Simulation summary

| Formula | Symmetry | Method | Density of electronic states at ε_F [per eV per atom] |
|---|---|---|---|
| Fr5Sb2Br12 | C2/m | r2SCAN+rVV10 | 0.34 |